First-principles data

We ran PBEsol on the YSc (11-20) surface (space group P-6m2, no. 187) (6.9 Å film) and found that its work function φ is 3.02 eV.

We ran WC on the C14 SrMg2 (10-10) surface (space group P6_3/mmc, no. 194) (5.6 Å film) and found that its work function φ is 2.70 eV.

We ran PW91 on the TaNbAsP (010) surface (space group Imm2, no. 44) (5.1 Å film) and found that its work function φ is 4.49 eV.

We ran PBE on the TaNb4N5 (001) surface (space group I4/m, no. 87) (8.7 Å film) and found that its work function φ is 2.99 eV.

When the B20 MnSi (001) surface (space group P2_13, no. 198) (8.9 Å film) is calculated with PBEsol, the work function φ is 4.36 eV.

We ran PBEsol on a two-dimensional crystal of Nb3MoO8 and found that its work function φ is 7.28 eV.

We ran r2SCAN on a film, in (110) orientation, of TiNbRu2 (about 9 Å thick) and found that its work function φ is 4.48 eV.

When the NiCu5 (100) surface (space group C2/m, no. 12) (8.2 Å film) is calculated with PBEsol, the work function φ is 4.96 eV.

When the MnCoS2 (11-20) surface (space group R-3m, no. 166) (5.3 Å film) is calculated with LDA, the work function φ is 4.85 eV.

When a two-dimensional crystal of TaPtS3Te is calculated with revPBE (remark: doubtful), the work function φ is 4.94 eV.

We ran PBE on the (100) surface of D022 NbPd3 (space group I4/mmm) (5.9 Å film) and found that its work function φ is 4.55 eV.

We ran PBEsol on the HfZrH4 (010) surface (space group C2/m, no. 12) (3.5 Å film) and found that its work function φ is 2.83 eV.

We ran PBEsol on a (0001) film of Zr3Al (about 10 Å thick, with Na for the outermost Zr) and found that its work function φ is 3.21 eV.

We ran PBE on the WC-type NbN (11-20) surface (7.3 Å film) and found that its work function φ is 4.01 eV. As measured, NbN (phase not stated) has a work function of 3.92 eV.

When a two-dimensional crystal of SnCuO2 (space group P4mm, no. 99) (2 layers) is calculated with r²SCAN+D3(BJ) (remark: doubtful), the work function φ is 5.40 eV.

When the Y3Ru (010) surface (space group Pnma, no. 62) (4.5 Å film) is calculated with PBEsol, the work function φ is 2.81 eV.